First-principles data

loss of one H atom from adsorbed CH3NC to the W(110) surface, leaving CH2NC* and H* | harmonic transition-state theory on rev-vdW-DF2 (remark: this method missed its lab check on barriers) | log10 of the forward rate constant in s⁻¹ (200 °C) 4.3 | log10 of the forward rate constant in s⁻¹ (300 °C) 5.7 | log10 of the forward rate constant in s⁻¹ (400 °C) 6.7 | log10 of the backward rate constant in s⁻¹ (300 °C, per site at unit coverages) 5.4
reaction NH2* + O* → NH* + OH* on the Ru(10-15) surface | harmonic transition-state theory on r2SCAN+rVV10//rev-vdW-DF2 (remark: the same calculation in rev-vdW-DF2 missed its lab check on barriers) | log10 of the forward rate constant in s⁻¹ (200 °C, per site at unit coverages) -3.2 | log10 of the forward rate constant in s⁻¹ (300 °C, per site at unit coverages) -0.5 | log10 of the forward rate constant in s⁻¹ (400 °C, per site at unit coverages) 1.5 | log10 of the backward rate constant in s⁻¹ (300 °C, per site at unit coverages) 2.2
dissociation of surface-bound cyclo[CCCHCHCHCH] into cyclo[CCCCHCHCH]* and H* on RuAl(100) terminated by Al | harmonic transition-state theory on r2SCAN+rVV10//rev-vdW-DF2 (remark: the same calculation in rev-vdW-DF2 missed its lab check on barriers) | log10 of the forward rate constant in s⁻¹ (200 °C) -1.4 | log10 of the forward rate constant in s⁻¹ (300 °C) 1.1 | log10 of the forward rate constant in s⁻¹ (400 °C) 2.8 | log10 of the backward rate constant in s⁻¹ (300 °C, per site at unit coverages) 5.9
reaction Ni(Me-amd)2* → Ni(Me-amd)* + Me-amd* on Ni-terminated δ-Ni2Si(100) (axes b < a < c) precovered with 6.4 CH3 per nm², 1.57 nm² cell, Me-amd: N,N'-dimethylacetamidinate | harmonic transition-state theory on optB88-vdW//rev-vdW-DF2 (remark: the same calculation in rev-vdW-DF2 missed its lab check on clean surfaces' barriers; the surface itself rearranges; the layer rearranges into a higher form than its reference, and a lower one may exist; the barrier may be too high, as the path starts above the reactants' lowest state; the saddle has no imaginary mode on a rigid slab; DFT didn't follow the whole path; the saddle is mainly another motion than the bond's breaking; may be too fast, as any rise to the separated fragments isn't counted) | log10 of the forward rate constant in s⁻¹ (200 °C) 2.9 | log10 of the forward rate constant in s⁻¹ (300 °C) 4.5 | log10 of the forward rate constant in s⁻¹ (400 °C) 5.7
dissociation step *Ti(NH)Br2 → *TiBr2 + *NH on the (100) facet of TiN terminated by both N and Ti | harmonic transition-state theory on optB88-vdW//rev-vdW-DF2 (remark: the same calculation in rev-vdW-DF2 missed its lab check on barriers; the saddle has no imaginary mode on a rigid slab; the barrier may be too low, as DFT didn't follow the whole path) | log10 of the forward rate constant in s⁻¹ (200 °C) -15.3 | log10 of the forward rate constant in s⁻¹ (300 °C) -10.5 | log10 of the forward rate constant in s⁻¹ (400 °C) -7.1 | log10 of the backward rate constant in s⁻¹ (300 °C, per site at unit coverages) 5.9
RuH(PF3)3* → Ru(PF3)3* + H* on Ru/Si-terminated RuSi(110) with the CsCl structure | harmonic transition-state theory on optB88-vdW//rev-vdW-DF2 (remark: the same calculation in rev-vdW-DF2 missed its lab check on barriers) | log10 of the forward rate constant in s⁻¹ (200 °C) 3.1 | log10 of the forward rate constant in s⁻¹ (300 °C) 5.0 | log10 of the forward rate constant in s⁻¹ (400 °C) 6.4 | log10 of the backward rate constant in s⁻¹ (300 °C, per site at unit coverages) 5.2
decomposition CH3CHCH* → CH3CCH* + H* over Al-terminated γ-TiAl(110) | harmonic transition-state theory on optB88-vdW//rev-vdW-DF2 (remark: the same calculation in rev-vdW-DF2 missed its lab check on barriers; the saddle is mainly another motion than the bond's breaking) | log10 of the forward rate constant in s⁻¹ (200 °C) 7.4 | log10 of the forward rate constant in s⁻¹ (300 °C) 8.3 | log10 of the forward rate constant in s⁻¹ (400 °C) 9.0 | log10 of the backward rate constant in s⁻¹ (300 °C, per site at unit coverages) 2.0
reaction MoHCp(CO)2* → MoH(CO)2* + (Cp)* on Mo(110) | harmonic transition-state theory on r2SCAN+rVV10//rev-vdW-DF2 (remark: the same calculation in rev-vdW-DF2 missed its lab check on barriers; a lower path, on which other bonds change too, may exist; DFT didn't follow the whole path) | log10 of the forward rate constant in s⁻¹ (200 °C) -8.0 | log10 of the forward rate constant in s⁻¹ (300 °C) -4.2 | log10 of the forward rate constant in s⁻¹ (400 °C) -1.5 | log10 of the backward rate constant in s⁻¹ (300 °C, per site at unit coverages) -3.7
elementary step SiHI2* → SiI2* + H* on Si-terminated MoSi2(10-11) (hexagonal phase) | harmonic transition-state theory on RPBE//rev-vdW-DF2 (remark: the surface itself rearranges; an adsorbate has partly split; the saddle has no imaginary mode on a rigid slab; the barrier may be too low, as DFT didn't follow the whole path) | log10 of the forward rate constant in s⁻¹ (200 °C) 12.3 | log10 of the forward rate constant in s⁻¹ (300 °C) 12.4 | log10 of the forward rate constant in s⁻¹ (400 °C) 12.4
the reaction CH2CHCHCH2* → CH2CHCCH2* + H* on Ir(211) | harmonic transition-state theory on RPBE//rev-vdW-DF2 | log10 of the forward rate constant in s⁻¹ (200 °C) 3.1 | log10 of the forward rate constant in s⁻¹ (300 °C) 4.8 | log10 of the forward rate constant in s⁻¹ (400 °C) 6.0 | log10 of the backward rate constant in s⁻¹ (300 °C, per site at unit coverages) 7.4 | log10 of the reaction probability per collision from the gas (300 °C) 0.0
dissociation step *AlH2(CH2CHCH2) → *AlH2 + *CH2CHCH2 on the (110) facet of IrAl terminated by both Al and Ir | harmonic transition-state theory on RPBE//rev-vdW-DF2 (remark: a bond is so stretched that an adsorbate may be little more than its pieces; the barrier may be far too high, as the path may not begin at the reactant's lowest pose; an earlier saddle may be higher) | log10 of the forward rate constant in s⁻¹ (200 °C) -7.6 | log10 of the forward rate constant in s⁻¹ (300 °C) -4.3 | log10 of the forward rate constant in s⁻¹ (400 °C) -2.1 | log10 of the backward rate constant in s⁻¹ (300 °C, per site at unit coverages) -3.6
the reaction CH3CCH* → CH3CC* + H* on Sc/Si-terminated ScSi(010) (axes c < a < b) | harmonic transition-state theory on optB88-vdW//rev-vdW-DF2 (remark: the same calculation in rev-vdW-DF2 missed its lab check on barriers) | log10 of the forward rate constant in s⁻¹ (200 °C) 7.6 | log10 of the forward rate constant in s⁻¹ (300 °C) 8.7 | log10 of the forward rate constant in s⁻¹ (400 °C) 9.6 | log10 of the backward rate constant in s⁻¹ (300 °C, per site at unit coverages) 5.7 | log10 of the reaction probability per collision from the gas (300 °C) 0.0
the reaction CO2* → CO* + O* on Rh(111) | harmonic transition-state theory on RPBE//rev-vdW-DF2 (remark: the reactant is unbound in this method, so this means little) | log10 of the forward rate constant in s⁻¹ (200 °C) 1.0 | log10 of the forward rate constant in s⁻¹ (300 °C) 2.7 | log10 of the forward rate constant in s⁻¹ (400 °C) 3.9
SiH3(ads) → SiH2(ads) + H(ads) on Si-terminated IrSi(011) (axes b < a < c) | harmonic transition-state theory on r2SCAN+rVV10//rev-vdW-DF2 (remark: the same calculation in rev-vdW-DF2 missed its lab check on barriers; the saddle is mainly another motion than the bond's breaking; further bonds break past the saddle) | log10 of the forward rate constant in s⁻¹ (200 °C) 7.5 | log10 of the forward rate constant in s⁻¹ (300 °C) 8.4 | log10 of the forward rate constant in s⁻¹ (400 °C) 9.1 | log10 of the backward rate constant in s⁻¹ (300 °C, per site at unit coverages) 4.8
Al(C2H5)Cl2(ads) → AlCl2(ads) + C2H5(ads) on Al3Ti(110) with Al termination | harmonic transition-state theory on rev-vdW-DF2 (remark: this method missed its lab check on barriers) | log10 of the forward rate constant in s⁻¹ (200 °C) 8.4 | log10 of the forward rate constant in s⁻¹ (300 °C) 9.1 | log10 of the forward rate constant in s⁻¹ (400 °C) 9.6 | log10 of the backward rate constant in s⁻¹ (300 °C, per site at unit coverages) 11.2 | log10 of the reaction probability per collision from the gas (300 °C) 0.0
SiH2OCH(CH3)2(ads) → CH3CH(CH3)O(ads) + SiH2(ads) on C49-TiSi2(021) (Si termination, a < c < b) | harmonic transition-state theory on rev-vdW-DF2 (remark: this method missed its lab check on barriers) | log10 of the forward rate constant in s⁻¹ (200 °C) 9.9 | log10 of the forward rate constant in s⁻¹ (300 °C) 10.4 | log10 of the forward rate constant in s⁻¹ (400 °C) 10.7 | log10 of the backward rate constant in s⁻¹ (300 °C, per site at unit coverages) 6.9
*Ta(NH)Cl2 + *H → *Ta(NH)Cl + *HCl step over N-terminated ε-phase TaN(10-11) | harmonic transition-state theory on rev-vdW-DF2 (remark: this method missed its lab check on barriers; a lower path, on which other bonds change too, may exist; the barrier may be far too high, as the path may not begin at the reactant's lowest pose; the saddle is mainly another motion than the bond's breaking; a reactant or product has no intact minimum) | log10 of the forward rate constant in s⁻¹ (200 °C, per site at unit coverages) -24.7 | log10 of the forward rate constant in s⁻¹ (300 °C, per site at unit coverages) -17.8 | log10 of the forward rate constant in s⁻¹ (400 °C, per site at unit coverages) -13.0
scission of surface-bound Al(CH3)2ClI into surface-bound Al(CH3)ClI and CH3 on the Al termination of θ-CuAl2(001) | harmonic transition-state theory on r2SCAN+rVV10//rev-vdW-DF2 (remark: the same calculation in rev-vdW-DF2 missed its lab check on barriers) | log10 of the forward rate constant in s⁻¹ (200 °C) 9.8 | log10 of the forward rate constant in s⁻¹ (300 °C) 10.1 | log10 of the forward rate constant in s⁻¹ (400 °C) 10.3 | log10 of the backward rate constant in s⁻¹ (300 °C, per site at unit coverages) 8.4
CH2CC* → CHCC* + H* on the Si-terminated CoSi2(111) surface | harmonic transition-state theory on RPBE//rev-vdW-DF2 | log10 of the forward rate constant in s⁻¹ (200 °C) 1.8 | log10 of the forward rate constant in s⁻¹ (300 °C) 3.8 | log10 of the forward rate constant in s⁻¹ (400 °C) 5.2 | log10 of the backward rate constant in s⁻¹ (300 °C, per site at unit coverages) 7.4
dissociation step *CCHCCHCO → *CHCCHC + *CO on the (0001) facet of Co | harmonic transition-state theory on RPBE//rev-vdW-DF2 | log10 of the forward rate constant in s⁻¹ (200 °C) 10.0 | log10 of the forward rate constant in s⁻¹ (300 °C) 10.6 | log10 of the forward rate constant in s⁻¹ (400 °C) 11.1 | log10 of the backward rate constant in s⁻¹ (300 °C, per site at unit coverages) 2.2
the reaction SiHI3* → SiI3* + H* on Ni/Si-terminated NiSi(111) | harmonic transition-state theory on rev-vdW-DF2 (remark: this method missed its lab check on barriers; further bonds break past the saddle) | log10 of the forward rate constant in s⁻¹ (200 °C) 11.8 | log10 of the forward rate constant in s⁻¹ (300 °C) 11.9 | log10 of the forward rate constant in s⁻¹ (400 °C) 12.0 | log10 of the backward rate constant in s⁻¹ (300 °C, per site at unit coverages) -1.1 | log10 of the reaction probability per collision from the gas (300 °C) 0.0
step in which adsorbed SiH4 and adsorbed Cl react to give adsorbed SiH3 and adsorbed HCl on Si/Ti-terminated Ti5Si3(0001) | harmonic transition-state theory on r2SCAN+rVV10//rev-vdW-DF2 (remark: the same calculation in rev-vdW-DF2 missed its lab check on barriers; run without spin, with rev-vdW-DF2's change with spin added; the program warned about an electronic state) | log10 of the forward rate constant in s⁻¹ (200 °C, per site at unit coverages) -20.6 | log10 of the forward rate constant in s⁻¹ (300 °C, per site at unit coverages) -14.5 | log10 of the forward rate constant in s⁻¹ (400 °C, per site at unit coverages) -10.1 | log10 of the backward rate constant in s⁻¹ (300 °C, per site at unit coverages) 8.5
TiSi(210) surface reaction NH3* → NH2* + H* (Si-terminated slab, cell edges b < c < a) | harmonic transition-state theory on r2SCAN+rVV10//rev-vdW-DF2 (remark: the same calculation in rev-vdW-DF2 missed its lab check on barriers) | log10 of the forward rate constant in s⁻¹ (200 °C) 0.0 | log10 of the forward rate constant in s⁻¹ (300 °C) 2.2 | log10 of the forward rate constant in s⁻¹ (400 °C) 3.7 | log10 of the backward rate constant in s⁻¹ (300 °C, per site at unit coverages) 4.7 | log10 of the reaction probability per collision from the gas (300 °C) -2.5
SiHN(CH3)2* dissociation to SiN(CH3)2* + H* on the CoSi(100) surface exposing both Co and Si | harmonic transition-state theory on r2SCAN+rVV10//rev-vdW-DF2 (remark: the same calculation in rev-vdW-DF2 missed its lab check on barriers; the slab's lower magnetic state isn't used) | log10 of the forward rate constant in s⁻¹ (200 °C) 8.1 | log10 of the forward rate constant in s⁻¹ (300 °C) 9.1 | log10 of the forward rate constant in s⁻¹ (400 °C) 9.8
surface reaction Si3H8_ads + Cl_ads → SiH3SiH2SiH2_ads + HCl_ads on Si-terminated TaSi2(10-12) | harmonic transition-state theory on r2SCAN+rVV10//rev-vdW-DF2 (remark: the same calculation in rev-vdW-DF2 missed its lab check on barriers; only an estimate, as no saddle converged) | log10 of the forward rate constant in s⁻¹ (200 °C, per site at unit coverages) 8.0 | log10 of the forward rate constant in s⁻¹ (300 °C, per site at unit coverages) 8.6 | log10 of the forward rate constant in s⁻¹ (400 °C, per site at unit coverages) 9.1 | log10 of the backward rate constant in s⁻¹ (300 °C, per site at unit coverages) 12.4
reaction Al(C2H5)2(dmap)* → Al(C2H5)2* + dmap* on Al/Ni-terminated NiAl(110), dmap: 1-dimethylamino-2-propoxide | harmonic transition-state theory on RPBE//rev-vdW-DF2 (remark: the reactant is unbound in this method, so this means little) | log10 of the forward rate constant in s⁻¹ (200 °C) 7.4 | log10 of the forward rate constant in s⁻¹ (300 °C) 8.4 | log10 of the forward rate constant in s⁻¹ (400 °C) 9.2